{"compound": "TaVPt₆", "space_group": "Cmmm", "system": "+2.4% biaxial strain in the (001) plane", "method": "DFT (PBEsol)", "lowest Γ-point phonon frequency excluding acoustic modes (imaginary reported as negative) [cm-1]": 48.51}
{"compound": "YAg2Zn2", "space_group": "I4/mmm", "system": "-1.2% biaxial strain in the (110) plane", "method": "hybrid DFT (HSE06)", "lowest Γ-point phonon frequency excluding acoustic modes (imaginary reported as negative) [cm-1]": 93.35}
{"compound": "Nb6RhAu", "space_group": "Pm-3", "method": "DFT (PBEsol)", "mean density of states in a window of roughly ±0.2 eV centred on E_F [states/eV per atom]": 0.964, "Voigt–Reuss–Hill shear modulus [GPa]": 87.05, "VRH-averaged elastic modulus E [GPa]": 229.5, "elastic stiffness constant C11 [GPa]": 391.4, "elastic stiffness constant C12 [GPa]": 120.0, "elastic stiffness constant C44 [GPa]": 64.17}
{"compound": "Mn₂GeSe₄", "space_group": "I-42m", "method": "PBEsol+SOC", "net magnetization [μ_B/atom]": 0.00}
{"compound": "FePt₂Hg", "space_group": "P4/mmm", "method": "r²SCAN+rVV10", "remark": "doubtful: it includes the strain energy of another functional's geometry", "heat of formation [eV/atom]": -0.21}
{"compound": "InGa₃As₂Sb₂", "space_group": "Amm2", "system": "at 4 GPa", "method": "DFT (r2SCAN)", "lowest Γ-point phonon frequency excluding acoustic modes (imaginary reported as negative) [cm-1]": 36.83}
{"compound": "TaWTi₂S₈", "space_group": "P3m1", "method": "rVV10", "bulk modulus B [GPa]": 51}
{"compound": "Zr₂VB₄", "space_group": "Immm", "method": "PET-OMAD-S (machine-learned potential)", "remark": "without LO-TO splitting", "highest optical phonon frequency at Γ [cm-1]": 898}
{"compound": "Zn₃In₂Se₆", "space_group": "R3", "method": "DFT (r2SCAN)", "static dielectric constant ε_0": 10.3}
{"compound": "In₃AlSb₄", "space_group": "Pmm2", "method": "hybrid DFT (HSE06)", "calculated band-gap energy [eV]": 0.71}
{"compound": "CaPbTe₂", "space_group": "Cmmm", "method": "hybrid DFT (HSE06)", "atomic volume [Å3/atom]": 33.7}
{"compound": "In₂SnBr₂I₂", "space_group": "C2/m", "method": "SevenNet-l3i5 (machine-learned potential)", "heat of formation [eV/atom]": -0.70}